At the r2SCAN on HSE06 geometries level, the (Si_{Hf} + Si_{Hf}) complex in polar orthorhombic HfO2 (Pca21, no. 29) (charge +1, spin 1/2, about C1 symmetry, nucleus: Hf with 7 O at 2.09 to 2.26 Å, 3.71 Å from the atom with the most spin) (remark: a lower, rearranged state exists; the electron may be partly the host's own) shows an integrated spin magnetization in the atom's Voronoi volume of 0.000 electrons. At the DD-PBE0 on HSE06 geometries level, B on C's site next to Si on C's site in 4H-SiC (P63mc) (4H polytype, charge 0, spin 1/2, on the quasi-cubic site of C and the quasi-cubic site of C, about C1 symmetry, nucleus: Si with 2 C at 1.85 Å, 1 B at 1.92 Å and 1 Si at 2.19 Å, 1.92 Å from the atom with the most spin) shows an integrated spin magnetization in the atom's Voronoi volume of 0.116 electrons.